When Rb2CsP in Fm-3m is calculated with AFQMC on cohesion (against r2SCAN+rVV10), the correction by AFQMC to the cohesive energy is -0.09 eV per atom.

We ran AFQMC on cohesion (against r2SCAN) on AgCsH2 in P4/mmm and found that its correction by AFQMC to the cohesive energy is 0.02 eV per atom.

When Mg2CaN2 in P-3m1 is calculated with AFQMC on cohesion (against r2SCAN), the correction by AFQMC to the cohesive energy is -0.11 eV per atom.

We ran AFQMC on cohesion (against r2SCAN) on Ca4P2O in I4/mmm and found that its correction by AFQMC to the cohesive energy is -0.20 eV per atom.

When Be4AlC2N in P3m1 is calculated with AFQMC on cohesion (against r2SCAN), the correction by AFQMC to the cohesive energy is -0.14 eV per atom.

We ran AFQMC on cohesion (against r2SCAN) on AgTlF6 in P-1 and found that its correction by AFQMC to the cohesive energy is -0.17 eV per atom.

When PbTlCsO4 in P2/m is calculated with AFQMC on cohesion (against r2SCAN+rVV10), the correction by AFQMC to the cohesive energy is -0.02 eV per atom.

When SiPN3 in P2_1 is calculated with AFQMC on cohesion (against r2SCAN), the correction by AFQMC to the cohesive energy is 0.05 eV per atom.

We ran AFQMC on cohesion (against r2SCAN+rVV10) on cubic CdCsCl3 in Pm-3m and found that its correction by AFQMC to the cohesive energy is -0.08 eV per atom.

When RbTlO2 in R-3m is calculated with AFQMC on cohesion (against r2SCAN), the correction by AFQMC to the cohesive energy is 0.07 eV per atom.

When LiHF2 in R-3m is calculated with AFQMC on cohesion (against r2SCAN), the correction by AFQMC to the cohesive energy is 0.03 eV per atom.

When Li3AlH6 in R-3 is calculated with AFQMC on cohesion (against r2SCAN), the correction by AFQMC to the cohesive energy is 0.05 eV per atom.

We ran AFQMC on cohesion (against r2SCAN+rVV10) on Ca3SbN in Pm-3m and found that its correction by AFQMC to the cohesive energy is -0.36 eV per atom.

When Zn2Rb2O3 in C2/m is calculated with AFQMC on cohesion (against r2SCAN), the correction by AFQMC to the cohesive energy is -0.01 eV per atom.

When CdKAs in P4/nmm is calculated with AFQMC on cohesion (against r2SCAN+rVV10), the correction by AFQMC to the cohesive energy is -0.22 eV per atom.

When BeLiP in P4/nmm is calculated with AFQMC on cohesion (against r2SCAN), the correction by AFQMC to the cohesive energy is -0.01 eV per atom.

We ran AFQMC on cohesion (against r2SCAN+rVV10) on γ-CuBr in F-43m and found that its correction by AFQMC to the cohesive energy is -0.11 eV per atom.

We ran AFQMC on cohesion (against r2SCAN) on SrAs2O6 in P-31m and found that its correction by AFQMC to the cohesive energy is 0.04 eV per atom.

When SrAlSnH in P3m1 is calculated with AFQMC on cohesion (against r2SCAN), the correction by AFQMC to the cohesive energy is 0.01 eV per atom.

We ran AFQMC on cohesion (against r2SCAN) on zinc-blende BP and found that its correction by AFQMC to the cohesive energy is -0.01 eV per atom.

We ran AFQMC on cohesion (against r2SCAN) on BeBCN3 in P1 and found that its correction by AFQMC to the cohesive energy is -0.11 eV per atom.

When Ag2S in Cmcm is calculated with AFQMC on cohesion (against r2SCAN+rVV10), the correction by AFQMC to the cohesive energy is -0.29 eV per atom.

When KH3F4 in R-3c is calculated with AFQMC on cohesion (against r2SCAN), the correction by AFQMC to the cohesive energy is 0.01 eV per atom.

When Mg2NCl in R-3m is calculated with AFQMC on cohesion (against r2SCAN), the correction by AFQMC to the cohesive energy is -0.01 eV per atom.

We ran AFQMC on cohesion (against r2SCAN) on BaGeTeO6 in P312 and found that its correction by AFQMC to the cohesive energy is -0.02 eV per atom.

When B2CN2 in R3m is calculated with AFQMC on cohesion (against r2SCAN), the correction by AFQMC to the cohesive energy is -0.01 eV per atom.

We ran AFQMC on cohesion (against r2SCAN) on Na3OCl in Pm-3m and found that its correction by AFQMC to the cohesive energy is 0.05 eV per atom.

When Si2CN4 in Aea2 is calculated with AFQMC on cohesion (against r2SCAN), the correction by AFQMC to the cohesive energy is 0.00 eV per atom.

We ran AFQMC on cohesion (against r2SCAN) on InTlBr2 in Amm2 and found that its correction by AFQMC to the cohesive energy is 0.18 eV per atom.

We ran AFQMC on cohesion (against r2SCAN) on cubic K2CsSb and found that its correction by AFQMC to the cohesive energy is 0.05 eV per atom.

We ran AFQMC on cohesion (against r2SCAN) on Al2BaO4 in Ama2 and found that its correction by AFQMC to the cohesive energy is -0.05 eV per atom.

We ran AFQMC on cohesion (against r2SCAN) on Be5ZnN4 in P3m1 and found that its correction by AFQMC to the cohesive energy is -0.11 eV per atom.